Calculated properties

TiAuAl (space group F-43m), mercury replacing aluminum (HgAl), 1-in-8 replacement | DFT-LDA (remark: doubtful: the moment doesn't fit the electron count, so bands are partly filled on this k-mesh) | net spin magnetisation per cell 0.776 μB | maximum site-projected spin moment 0.124 μB
PdSiS₃ (space group C2/m), gold replacing palladium (AuPd), 1-in-6 replacement | GGA-PBEsol (remark: doubtful) | net spin magnetisation per cell 0.000 μB | maximum site-projected spin moment 0.000 μB
Ag2BiInS4 (space group Pmn21), Hg substituting for In, 1 in 4 | r2SCAN+rVV10 (remark: doubtful: the moment doesn't fit the electron count, so bands are partly filled on this k-mesh) | net spin magnetisation per cell 0.844 μB | maximum site-projected spin moment 0.086 μB
Rb2LiFeF6 (space group Fm-3m), Sn substituting for Fe, 1 in 4 | SCAN+rVV10 | net spin magnetisation per cell 14 μB | maximum site-projected spin moment 4.108 μB
alpha-HgS, tungsten replacing mercury (WHg), 1-in-12 replacement | rVV10 | net spin magnetisation per cell 2.074 μB | maximum site-projected spin moment 1.103 μB
ThFeH₆ (space group R-3m), lutetium replacing thorium (LuTh), 1-in-4 replacement | r2SCAN+SOC | net spin magnetisation per cell 0.996 μB | maximum site-projected spin moment 0.425 μB | highest atom-resolved orbital moment mL in absolute value 0.004 μB
SrV2O5 (space group P21/m), Y substituting for Sr, 1 in 4 | vdW-DF (remark: doubtful) | net spin magnetisation per cell 0.002 μB | maximum site-projected spin moment 1.153 μB
MnPt₈ (space group I4/mmm), nickel replacing platinum (NiPt) (next to 1 Mn and 11 Pt), 1-in-24 replacement | r2SCAN+rVV10 (remark: doubtful) | net spin magnetisation per cell 16.89 μB